Formula; Space group; Case; Theory; Remark; ⁶⁹Ga isotropic hyperfine coupling [MHz]; Dipolar hyperfine coupling T(⁶⁹Ga) (A∥ = A_iso + 2T) [MHz]
wurtzite GaN; P6₃mc; Fe-on-Ga substitution next to a Sc-on-Ga substitution (Fe_Ga–Sc_Ga), charge 0, spin 5/2, about C1 symmetry, nucleus: Ga with 4 N at 1.94 to 1.96 Å, 3.2 Å from the atom with the most spin; PBEsol on HSE06 geometries; the isotropic part lacks core polarization; 10.4; 1.42
monoclinic Ga₂O₃; -; S-on-O substitution next to a S-on-O substitution (S_O–S_O), charge +1, spin 1/2, on the O site with 3 Ga at a mean 1.91 Å and the O site with 3 Ga at a mean 1.91 Å, about Ci symmetry, nucleus: Ga with 4 O at 1.83 to 1.86 Å, 4.77 Å from the atom with the most spin, mean of 2 alike; hybrid DFT (HSE06); "this charge is never the stable one; the isotropic part lacks core polarization"; 12.9; 1.22